Calculations on the reaction Rh(C2H4)2(acac)* → Rh(C2H4)(acac)* + C2H4* on Rh(111) precovered with 6.4 CH3 per nm² (1.57 nm² cell, acac: acetylacetonate) with rev-vdW-DF2 (remark: a lower path may have been missed; DFT didn't follow the whole path) yield a Rh-C distance in the transition state (breaking bond) of 2.12 Å, a magnitude of the transition state's imaginary frequency (rigid slab) of 333 cm-1, a net Bader charge on the adsorbate in the transition state of -0.18 e and a zero-point correction to the forward barrier of -0.09 eV.